First-principles data

ScInAl (P-6m2) / r²SCAN / NN In–Al separation: 2.68 Å / NN Sc–Al separation: 3.14 Å
SrAl2(SeO3)4 (P-1) / r²SCAN / NN Se–O separation: 1.69 Å / NN Al–O separation: 1.87 Å / NN Sr–O separation: 2.56 Å
Fr2KYbI6 (Fm-3m) / r²SCAN+rVV10 / NN Yb–I separation: 2.97 Å / NN K–I separation: 3.27 Å / NN Fr–I separation: 4.41 Å
Ba2PdCuSb2 (P-6m2) / r²SCAN+rVV10 / NN Cu–Sb separation: 2.64 Å / NN Pd–Sb separation: 2.64 Å / NN Ba–Pd separation: 3.56 Å
Cu2Pd3Se8 (C2/m) / r²SCAN / first-neighbor distance r(Se–Se): 2.34 Å / NN Cu–Se separation: 2.37 Å / NN Pd–Se separation: 2.44 Å
BaSr2MnSe4 (Cmcm) / r²SCAN+rVV10 / NN Mn–Se separation: 2.49 Å / NN Sr–Se separation: 3.01 Å / NN Ba–Se separation: 3.36 Å
Cu2FeOCl2 (Cmc21) / r²SCAN+U / NN Fe–O separation: 1.90 Å / NN Cu–O separation: 1.95 Å / NN Cu–Cl separation: 2.25 Å
Na2Ba4W2O11 (Amm2) / r²SCAN / NN W–O separation: 1.80 Å / NN Na–O separation: 2.21 Å / NN Ba–O separation: 2.67 Å